According to HSE06, silver at the indium position in bixbyite In<sub>2</sub>O<sub>3</sub> [#206] (on the 24d site with 6 O neighbours at a mean 2.19 Å) has a PL band width W(300 K) for electron capture by the +1 state of 0.55 eV. At the r2SCAN+rVV10 level, Ge-doped t-ZrO<sub>2</sub> (P42/nmc, 6.25% Ge on cation sites) (clamped to the polar phase's (111) plane at +2% biaxial strain, in its own lowest orientation, one quasi-random Zr30Ge2O64 cell) (remark: not checked against measurements; the tetragonal cell is distorted, and is tetragonal only on average) shows a calculated E<sub>g</sub> (counting any defect levels) of 4.64 eV. At the r2SCAN+rVV10 level, the reaction Ta-O + H2O → Ta-OH + H-O of one molecule with one Ta-O bond in Ta<sub>2</sub>O<sub>5</sub> (amorphous) (at one 2.06 Å bond picked for a low transition state, with the attacked Ta bonded to 5 O, and the leaving O to 2 Ta at an angle of 139° to the bond, in the product) (remark: a learned potential made the glass; other bonds change too; the attacked bond doesn't fully break) shows a Bader charge on Ta at the site of attack of 2.93 e, a net Bader charge on the departing O of -1.25 e, a q<sub>Bader</sub>(O of the molecule) of -1.27 e and a Bader charge q(H) of the transferred atom of 0.66 e. At the r2SCAN-D4//ωB97X-D3(BJ) level, the gas-phase dissociative electron attachment e⁻ + Ti(CH2SiMe3)Cl3 → TiCl3⁻ + CH2SiMe3 (remark: not checked against measurements) shows a thermodynamic threshold (T = 0 K) of 0.63 eV. According to r2SCAN on r2SCAN+rVV10 geometries, the reaction Si-N + H2S → Si-SH + H-N of one molecule with one Si-N bond in SiN:H (amorphous, H content 20 at.%, model Si<sub>44</sub>N<sub>62</sub>H<sub>26</sub>) (mean over 3 typical bonds) (remark: barely checked against measurements; the glass is a bond-switching model; probably about 0.2 eV too low, to judge by coupled cluster on molecules; many such bonds gave no path; at some sites the attacked bond doesn't fully break; at some sites it includes a lasting rearrangement of the glass; at some sites a higher saddle may lie on the way) has an E(TS) − E(free molecule) − E(empty glass) of 3.20 eV. At the RPBE//rev-vdW-DF2 level, the decomposition of adsorbed Al(acac)I into adsorbed AlI and adsorbed acetylacetonate on RhAl(110) with Al/Rh termination (acac: acetylacetonate) (remark: a pose with a barely broken bond is lower) shows an E<sub>a</sub> from the adsorbed reactant of 1.81 eV. At the r2SCAN level, a Ga atom (neighbours O at 1.79, 1.85 and 1.88 Å; H at 1.58 Å; nearest metal Zn at 2.93 Å; 1.58 Å from the defect) at an O vacancy holding one H (charge -1; as H on metal; the missing O was bonded to 2 In and 2 Ga; nearest metals Ga at 2.1 Å, In at 2.4 Å, Ga at 2.4 Å, In at 2.8 Å and In at 3.2 Å) in a-InGaZnO<sub>4</sub> obtained at a quenching rate of 270 K ps⁻¹ (remark: such values missed their lab check; a learned potential made the glass; it may ionize in a larger cell; metals trap two of the electrons, and in HSE06 such forms are almost never as stable as charge +1; includes a lasting rearrangement of the glass; the sign means little, as η is near 1) shows a ⁷¹Ga quadrupole coupling constant (C_Q) of 23.3 MHz and an asymmetry parameter of the nuclear quadrupole interaction of 0.98. According to rev-vdW-DF2//r2SCAN+rVV10, the reaction [C4H9O3P]H* + MoF6 → [C4H9O3P]MoF5* + HF at a full inhibitor layer of butylphosphonic acid (bound by BuPO3H2 + OH* → PC4H10O3* + H2O; 3.4 per nm²) on amorphous SiO2 with 4.1 OH per nm² (1.45 nm² cell) (remark: not checked against measurements; one patch of a glass that a learned potential made; the slab has a lower form) has an energy of the separated products relative to the separated reactants of 0.41 eV. According to optB88-vdW//rev-vdW-DF2, atomic H coadsorbed with 6.0 preadsorbed I atoms per nm² on Rh(111) (1.01 nm² cell) (remark: the same calculation in rev-vdW-DF2 missed its lab check on clean surfaces) has a formation energy relative to H<sub>2</sub>(g) of -0.25 eV and a change in adsorption energy relative to the clean surface (positive = weaker binding) of 0.21 eV. At the CCSD(T)//PBE0-D3(BJ) level, the gas-phase reaction InH2(OH) → InH2 + OH (remark: not checked against measurements) shows a bond dissociation enthalpy at 298 K of 389.2 kJ mol⁻¹. According to ωB97X-D3(BJ), gaseous Pt(SiHCl2)Cl(CO)2 has an electric dipole moment of 4.54 D. At the r2SCAN + T-matrix and Boltzmann transport level, Ge on Al's site in AlSb [F-43m] (charge +1, no free-carrier scattering, 1e20 defects/cm³) (remark: this method missed its lab check on dopants that give free carriers; the defect's scattering is probably a little low) shows an average phonon-defect scattering rate at 0.5 THz of 0.013 ns⁻¹, an average phonon-defect scattering rate at 1 THz of 0.29 ns⁻¹, an average phonon-defect scattering rate at 1.5 THz of 3.0 ns⁻¹, an average phonon-defect scattering rate at 2 THz of 17 ns⁻¹ and an average phonon-defect scattering rate at 3 THz of 13 ns⁻¹. According to LDA, wurtzite GaN containing 8.33 at.% lutetium relative to total cations ((0001) film at +3% biaxial strain, one quasi-random Ga44Lu4N48 cell, single domain) (remark: not checked against measurements) has a stress-form piezoelectric constant (e33) of 1.60 C m⁻², a stress-form piezoelectric constant (e31) of -0.27 C m⁻², a stress-form piezoelectric constant (e15) of -0.15 C m⁻² and a thin-film piezoelectric stress constant e31,f (clamped) of -0.81 C m⁻². According to DD-PBE0 on HSE06 geometries, a vacancy of Si next to interstitial H in 4H-SiC [P63mc] (4H polytype, charge -2, spin 1/2, on the quasi-cubic site of Si, about C1 symmetry, nucleus: C with 4 Si at 1.87 to 1.90 Å, 2.91 Å from the atom with the most spin) has an A<sub>iso</sub>(¹³C) of 15.1 MHz, a b(¹³C) (where A∥ = a + 2b) of 4.43 MHz and a Voronoi atomic spin population ρ of 0.040 electrons. According to TASK, near-interfacial V_O in an amorphous Al<sub>2</sub>O<sub>3</sub>/SiO<sub>2</sub> bilayer, both layers amorphous (2.1 Å into the amorphous Al2O3 from interface 2, at a site bonded to 3 Al) (remark: one site in one model; a metastable level in HSE06; includes a wider rearrangement of the stack; not converged with the cell's size; a lower structure may be missing; the same calculation in HSE06 missed its lab check) has a (+2/+1) charge transition level above the VBM of amorphous Al<sub>2</sub>O<sub>3</sub> of 3.29 eV. At the HSE06 on r2SCAN geometries level, an O atom (bonded to 1 In and 3 Zn; 3.19 Å from the defect) at interstitial H (charge +1; as a hydroxyl; nearest metals Zn at 2.6 Å, Zn at 2.6 Å, In at 2.6 Å, Zn at 2.8 Å and Zn at 2.8 Å) in amorphous In-Ga-Zn-O (In:Ga:Zn = 5:1:6) (remark: such values missed their lab check; a learned potential made the glass; includes a lasting rearrangement of the glass) shows a ¹⁷O NMR quadrupolar coupling parameter C_Q of 3.70 MHz.